Calculated properties

formula & case & functional & remark & Zn 2p core-level binding energy shift relative to the Zn average in the defect-free film [eV] \\
\hline
amorphous gallium-zinc oxide (1:2 Ga:Zn) & Zn atom (with a share of the trapped electrons; neighbours O at 1.98, 2.04 and 2.14 Å; nearest metal Ga at 2.43 Å; 1.54 Å from the defect) at an O vacancy holding one H (charge -1; as H on metal; the missing O was bonded to 1 Ga and 2 Zn; nearest metals Zn at 1.5 Å, Ga at 1.6 Å, Zn at 1.9 Å, Ga at 3.2 Å and Zn at 3.2 Å) & LAK ΔSCF on r²SCAN geometries & not checked against measurements; a learned potential made the glass; metals trap two of the electrons, and in HSE06 such forms are almost never as stable as charge +1; without the cell's charged background, about 0.2 eV higher per unit of positive charge & -0.30 \\
amorphous indium-zinc oxide (1:3 In:Zn) & Zn atom (neighbours O at 1.97, 1.99, 2.00 and 2.00 Å; nearest metal Zn at 2.75 Å), non-defective cell, melt-quench realization 6 & HSE06 ΔSCF on r²SCAN geometries & not checked against measurements; a learned potential made the glass & -0.31 \\